Computed values

Compound  System  Functional  Mean atomic volume [Å³ per atom]
rock-salt BaO  -0.5% (001) biaxial strain  rigid-ion Morse (force field)  20.6